At the r²SCAN level, a neutral Ta vacancy in CaTa2O6 (C2/m) (36-atom cell) shows a net spin moment of the cell of 1 μB and a largest spin moment on one atom of 0.488 μB. At the rVV10 level, a two-dimensional crystal of triclinic I2 S2 Zr1 (P-1) (1 ML) shows an electron affinity of 4.70 eV. At the r²SCAN level, the tetragonal As4 P1 Sn5 (100) surface (I4/mmm) (8.0 Å thin film) shows a calculated band gap of 0.00 eV. According to HSE06, a Cl-on-Te substitution (ClTe) in hexagonal As3 Te1 Y4 (P63/mmc) (site fraction 1/6) (remark: doubtful: it includes the strain energy of another functional's geometry) has a substitution energy of 0.54 eV. According to HSE06, the tetragonal Ba1 Sc1 Sn1 (100) surface (P4/nmm) (5.0 Å thin film) has a density of states within about 0.2 eV of the Fermi level of 1.103 states/eV per atom. At the GFN1-xTB (tight binding) level, hexagonal Se2 Zr1 (P63/mmc) shows a calculated widest gap near the Fermi level of 0.289 eV and a calculated gap between filled and empty levels of 0.289 eV. Experiment gives Se2 Zr1 (P-3m1) a band gap of 1.2 eV. According to r²SCAN, the rhombohedral Pd1 Se1 (11-20) surface (R3m) (15.9 Å thin film) has a mean distance to the nearest neighbour of 2.517 Å, a distance between the film's outermost nuclei of 14.49 Å and a shortest distance between two atoms of 2.482 Å. According to r²SCAN, a Co-on-Ni substitution (CoNi) in triclinic As1 Bi1 Ni1 O5 (P-1) (site fraction 1/4) has a net spin moment of the cell of 9 μB and a largest spin moment on one atom of 2.636 μB. According to r²SCAN, orthorhombic Al4 Nb1 Ni2 Ru3 (Amm2) has a lattice constant a of 3.078 Å, a lattice constant b of 4.181 Å, a lattice constant c of 20.66 Å, a density of 7.763 g/cm³, a mean distance to the nearest neighbour of 2.542 Å and a shortest distance between two atoms of 2.497 Å. According to GGA-PBEsol, tetragonal Co2 Hf1 Si2 (I4/mmm) has a lattice constant a of 3.689 Å and a lattice constant c of 9.531 Å. According to r2SCAN+SOC, the tetragonal Ge1 Y1 Zr1 (100) surface (P4/nmm) (4.1 Å thin film) has a work function of 3.14 eV. According to HSE06, a Mn-on-Ni substitution (MnNi) in tetragonal Ga3 Ni2 Ru1 (P4/mmm) (site fraction 1/8) has a density of states within about 0.4 eV of the Fermi level of 0.269 states/eV per atom, a spin polarisation near the Fermi level of -0.98 %, a net spin moment of the cell of 3.77 μB and a largest spin moment on one atom of 3.900 μB.